Computed values

N-type carriers in LaInOSe2 in P4/nmm was studied in r2SCAN with spin–orbit coupling (remark: The undoped crystal's own electrons and holes change the coefficient by 10 μV/K or more up to 10¹⁸ per cm³ at 900 K, and the second set's often at heavier doping and lower temperature too. Those values hang on the gap, and on giving electrons and holes the same relaxation time. r2SCAN usually makes a gap too narrow. HSE06 gives these bands a gap of 1.59 eV), where its max. power factor/τ (Seebeck magnitude ≥ 100 μV/K, T = 300 K) equals 4.3 ×10¹⁰ W/(m K² s).